First-principles data

Crystal  Symmetry  Case  Theory  Remark  Result
monoclinic Cr2Br7Cl  Cm, monoclinic  lattice fixed to that of Mo2Br7Cl  PBEsol  -  largest single-site spin moment (m_max) 3.084 μB
tetragonal ScAgCu2F8  I-4, tetragonal  (001)-plane biaxial strain: +2.4%  PBE0  -  largest single-site spin moment (m_max) 0.848 μB
tetragonal Sc5MnPd4  P4/mmm, tetragonal  (100)-layered antiferromagnetic order  r2SCAN  doubtful  largest single-site spin moment (m_max) 4.026 μB; energy relative to the FM-initialized state -9.01 meV per Mn atom
triclinic C14H22CuN4  P-1, triclinic  -  optB88-vdW+U  -  largest single-site spin moment (m_max) 0.586 μB
monoclinic Pd2CrTe4  C2/m, monoclinic  UUDD spin arrangement  HSE06  -  largest single-site spin moment (m_max) 3.322 μB
monoclinic TiVPtS6  Cm, monoclinic  (010)-plane biaxial strain: -3%  r²SCAN+rVV10  -  largest single-site spin moment (m_max) 1.172 μB
tetragonal GdBi2O4Cl  P4/mmm, tetragonal  -  HSE06  -  largest single-site spin moment (m_max) 6.902 μB
tetragonal NdBi2O4Cl  P4/mmm, tetragonal  -  sX-LDA  -  largest single-site spin moment (m_max) 2.680 μB